r²SCAN on HSE06 geometries run on beta-Si3N4 (space group #176), point defect Ir_{i}, charge +1, spin 1, about S6 symmetry, nucleus: Si with 4 N at 1.72 to 1.76 Å, 3.47 Å from the atom with the most spin, mean of 6 alike finished: atomic spin population (Voronoi partitioning) = 0.003 electrons
HSE06 hybrid DFT run on hexagonal La2O3, point defect Si_{La}, net spin 1 μB at charge 0 and 0 μB at charge -1, in a metastable form at charge 0 (remark: one charge is never the lowest (negative U); the host also self-traps holes; such energies were too low in their lab check) finished: classical (Franck-Condon) emission energy for radiative hole capture at charge -1 = 2.21 eV, vertical optical transition energy for hole ionization at q = 0 = 4.91 eV